{"formula": "Pt3Te5Se", "sg": "No. 146", "xc": "LDA", "remark": "doubtful: it includes the strain energy of another functional's geometry", "alloy formation enthalpy from the P-3m1 parent compounds PtSe2 and PtTe2 [meV/atom]": 13.67}